DFT results

compound & space group & theory & result \\
\hline
Pd$_2$ZnIn$_2$ & Immm & DFT (r2SCAN) & V/N 18.1 Å^3/atom \\
Mn$_3$SeI$_7$ & P3m1 & r2SCAN+U+rVV10 & magnetic moment per atom 1.09 Bohr magnetons per atom \\